Calculated properties

cubic platinum (Pt) (space group Fm-3m), vacancy-trapped carbon, equilibrium vacancies, 1 bar CH4 + 1 bar H2, compound formation excluded | DFT (r2SCAN) (remark: not checked against measurements; run without spin, though r2SCAN would give the crystal moments) | log10 of the equilibrium concentration of dissolved C in atoms per host atom at 100 °C: -34.4 | log10 of the equilibrium concentration of dissolved C in atoms per host atom at 400 °C: -16.4 | log10 of the equilibrium concentration of dissolved C in atoms per host atom at 800 °C: -7.8
W (space group Im-3m), interstitial C, under 1 bar each of CH4 and H2, if no compound forms | DFT (r2SCAN) (remark: this method missed its lab check on heats of solution) | log10 of the equilibrium concentration of dissolved C in atoms per host atom at 100 °C: -34.7 | log10 of the equilibrium concentration of dissolved C in atoms per host atom at 400 °C: -16.8 | log10 of the equilibrium concentration of dissolved C in atoms per host atom at 800 °C: -8.2
Pd (space group Fm-3m), interstitial C, under 1 bar each of CH4 and H2, if no compound forms | RPBE on rescaled r2SCAN geometries (remark: the same calculation in r2SCAN missed its lab check on heats of solution; run without spin, though r2SCAN would give the crystal moments; beyond the dilute limit, so only a formal value) | log10 of the equilibrium concentration of dissolved C in atoms per host atom at 800 °C: -1.2